Within r2SCAN-D4//ωB97X-D3(BJ), the dissociative attachment process e + CHClBrI → I + CHClBr⁻ in the gas phase (remark: not checked against measurements) is found to have a thermochemical onset at 0 K of 0.34 eV.
the gas-phase dissociative electron attachment e⁻ + ZnMe(OMe) → Zn(OMe)⁻ + CH3 was studied in CCSD(T)//ωB97X-D3(BJ) (remark: not checked against measurements), where its thermochemical onset at 0 K equals 1.61 eV.
Within r2SCAN-D4//ωB97X-D3(BJ), the gas-phase dissociative ionization e⁻ + Ti(NMe2)(OH) → Ti(OH) + NMe2⁺ + 2 e⁻ (remark: not checked against measurements; a ground state's spin is unsure; the ion is taken intact, though it has a lower isomer) is found to have a thermochemical onset at 0 K of 12.15 eV.
Within B2GP-PLYP-D3(BJ)//ωB97X-D3(BJ), the gas-phase ion-pair formation e⁻ + SiCpMe2 → SiMe2⁺ + Cp⁻ + e⁻ (remark: not checked against measurements) is found to have a thermochemical onset at 0 K of 7.90 eV.
the gas-phase dissociative electron attachment e⁻ + SnH(NMe2) → SnH + NMe2⁻ was studied in PBE0-D3(BJ)//ωB97X-D3(BJ) (remark: not checked against measurements), where its thermochemical onset at 0 K equals 2.20 eV.
dissociative electron capture by gaseous GeF₂Cl to give GeF₂ + Cl⁻ was studied in CCSD(T)//ωB97X-D3(BJ) (remark: not checked against measurements), where its thermochemical onset at 0 K equals -1.96 eV.
the gas-phase dissociative ionization e⁻ + SiF3(SMe) → SiF2(SMe) + F⁺ + 2 e⁻ was studied in r2SCAN-D4//ωB97X-D3(BJ) (remark: not checked against measurements), where its thermochemical onset at 0 K equals 24.21 eV.
the gas-phase dissociative ionization e⁻ + Mo(iPr)Cl5 → MoCl5 + iPr⁺ + 2 e⁻ was studied in r2SCAN-D4//ωB97X-D3(BJ) (remark: not checked against measurements), where its thermochemical onset at 0 K equals 7.87 eV.
Within PBE0-D3(BJ)//ωB97X-D3(BJ), the gas-phase dissociative ionization e⁻ + AuCl(CO) → AuCl⁺ + CO + 2 e⁻ (remark: not checked against measurements) is found to have a thermochemical onset at 0 K of 12.73 eV.
Within ωB97M-V//ωB97X-D3(BJ), the gas-phase dissociative ionization e⁻ + IrOBr2 → IrOBr⁺ + Br + 2 e⁻ (remark: not checked against measurements) is found to have a thermochemical onset at 0 K of 12.33 eV.
the gas-phase dissociative electron attachment e⁻ + GeMe3(OAc) → GeMe2(OAc)⁻ + CH3 was studied in ωB97M-V//ωB97X-D3(BJ) (remark: not checked against measurements), where its thermochemical onset at 0 K equals 1.54 eV.
the gas-phase electron-impact dissociative ionization SbH₂F + e⁻ → F⁺ + SbH₂ + 2e⁻ was studied in B2GP-PLYP-D3(BJ)//ωB97X-D3(BJ) (remark: not checked against measurements), where its thermochemical onset at 0 K equals 21.66 eV.
Within r2SCAN-D4//ωB97X-D3(BJ), the gas-phase dissociative electron attachment e⁻ + TiCl4(PMe3) → TiCl3(PMe3)⁻ + Cl (remark: not checked against measurements) is found to have a thermochemical onset at 0 K of 2.15 eV.
the gas-phase ion-pair formation e⁻ + (CF3)2C=CH2 → CF3CCH2⁻ + CF3⁺ + e⁻ (parent molecule: hexafluoroisobutene) was studied in B2GP-PLYP-D3(BJ)//ωB97X-D3(BJ) (remark: not checked against measurements), where its thermochemical onset at 0 K equals 11.66 eV.
the AlF⁺ + H + 2e⁻ channel in electron ionization of gaseous AlHF was studied in B2GP-PLYP-D3(BJ)//ωB97X-D3(BJ) (remark: not checked against measurements), where its thermochemical onset at 0 K equals 10.94 eV.
the gas-phase dissociative ionization e⁻ + WO(OMe) → WO⁺ + OCH3 + 2 e⁻ was studied in B2GP-PLYP-D3(BJ)//ωB97X-D3(BJ) (remark: not checked against measurements), where its thermochemical onset at 0 K equals 12.32 eV.
the gas-phase dissociative electron attachment e⁻ + IrBr(CO) → Ir(CO) + Br⁻ was studied in ωB97M-V//ωB97X-D3(BJ) (remark: not checked against measurements), where its thermochemical onset at 0 K equals -0.34 eV.
Within CCSD(T)//ωB97X-D3(BJ), the gas-phase dissociative ionization e⁻ + SbCl2(OEt) → SbCl(OEt)⁺ + Cl + 2 e⁻ (remark: not checked against measurements) is found to have a thermochemical onset at 0 K of 11.03 eV.
the TiI₂⁺ + O + 2e⁻ channel in electron ionization of gaseous TiOI₂ was studied in B2GP-PLYP-D3(BJ)//ωB97X-D3(BJ) (remark: not checked against measurements), where its thermochemical onset at 0 K equals 14.59 eV.
the gas-phase ion-pair formation e⁻ + WO(NMe2) → W(NMe2)⁺ + O⁻ + e⁻ was studied in ωB97M-V//ωB97X-D3(BJ) (remark: not checked against measurements), where its thermochemical onset at 0 K equals 12.22 eV.
the reaction Cu(PF₃)(g) + e⁻ → Cu⁻(g) + PF₃(g) was studied in PBE0-D3(BJ)//ωB97X-D3(BJ) (remark: not checked against measurements), where its thermochemical onset at 0 K equals -0.76 eV.
Within CCSD(T)//ωB97X-D3(BJ), dissociative electron capture by gaseous SiCl(OH)₃ to give Si(OH)₃ + Cl⁻ (remark: not checked against measurements) is found to have a thermochemical onset at 0 K of 1.57 eV.
Within r2SCAN-D4//ωB97X-D3(BJ), the gas-phase ion-pair formation e⁻ + SiCl2(NMe3) → SiCl2⁻ + NMe3⁺ + e⁻ (remark: not checked against measurements) is found to have a thermochemical onset at 0 K of 7.30 eV.
Within ωB97M-V//ωB97X-D3(BJ), the gas-phase dissociative electron attachment e⁻ + Ta(allyl)Cl4 → TaCl4 + allyl⁻ (remark: not checked against measurements) is found to have a thermochemical onset at 0 K of 1.36 eV.
the reaction Rh(CO)(g) + e⁻ → Rh⁻(g) + CO(g) was studied in B2GP-PLYP-D3(BJ)//ωB97X-D3(BJ) (remark: not checked against measurements; an atom's spin-orbit lowering may be too small), where its thermochemical onset at 0 K equals 1.37 eV.
the gas-phase ion-pair formation e⁻ + CH2FCl → CH2Cl⁺ + F⁻ + e⁻ was studied in PBE0-D3(BJ)//ωB97X-D3(BJ) (remark: not checked against measurements), where its thermochemical onset at 0 K equals 10.20 eV.
Within r2SCAN-D4//ωB97X-D3(BJ), the gas-phase dissociative ionization e⁻ + RuCp(allyl) → Ru(allyl)⁺ + Cp + 2 e⁻ (remark: not checked against measurements) is found to have a thermochemical onset at 0 K of 10.84 eV.
Within B2GP-PLYP-D3(BJ)//ωB97X-D3(BJ), dissociative electron capture by gaseous OsOF₃ to give OsF₃ + O⁻ (remark: not checked against measurements) is found to have a thermochemical onset at 0 K of 4.21 eV.
Within r2SCAN-D4//ωB97X-D3(BJ), the polar dissociation of an isolated SiF(NH₃) molecule to Si(NH₃)⁺ and F⁻ by electron impact (remark: not checked against measurements) is found to have a thermochemical onset at 0 K of 9.15 eV.
Within B2GP-PLYP-D3(BJ)//ωB97X-D3(BJ), the gas-phase dissociative ionization e⁻ + Si(allyl)(OMe)3 → Si(allyl)(OMe)2 + OCH3⁺ (rearranged) + 2 e⁻ (remark: not checked against measurements) is found to have a thermochemical onset at 0 K of 12.31 eV.
Within PBE0-D3(BJ)//ωB97X-D3(BJ), the dissociative attachment process e + SnHCl₃ → Cl + SnHCl₂⁻ in the gas phase (remark: not checked against measurements) is found to have a thermochemical onset at 0 K of 0.51 eV.
Within r2SCAN-D4//ωB97X-D3(BJ), the gas-phase dissociative ionization e⁻ + ZnCl(dmae) → ZnCl + dmae⁺ (rearranged) + 2 e⁻ (dmae: 2-dimethylaminoethoxo) (remark: not checked against measurements) is found to have a thermochemical onset at 0 K of 9.12 eV.